Calculated properties

| crystal | system | theory | remark | result |
|---|---|---|---|---|
| non-crystalline In-Ga oxide of metal composition In:Ga = 1:1 | O atom (of a hydroxyl; neighbours Ga at 2.15 Å (which has 5 O), In at 2.16 Å (5 O), In at 2.35 Å (6 O); H at 0.979 Å; 0.98 Å from the defect) at interstitial H (charge +1; as a hydroxyl; nearest metals Ga at 2.5 Å, In at 2.6 Å, In at 2.9 Å, Ga at 3.1 Å and Ga at 3.2 Å) | LAK on r²SCAN geometries | such values missed their lab check; a learned potential made the glass | ¹⁷O quadrupole coupling C_Q (eQV_zz/h) -6.20 MHz; EFG asymmetry parameter η 0.71 |
| alpha-aluminum(III) oxide | Ca substituting for Al paired with Ca substituting for Al, charge -1, spin 1/2, about C1 symmetry, nucleus: Al with 6 O at 1.82 to 1.97 Å, 1.92 Å from the atom with the most spin | PBEsol on HSE06 geometries | - | quadrupole coupling constant C<sub>Q</sub>(²⁷Al) 3.85 MHz; spin density integrated over the atom's Voronoi cell -0.005 electrons |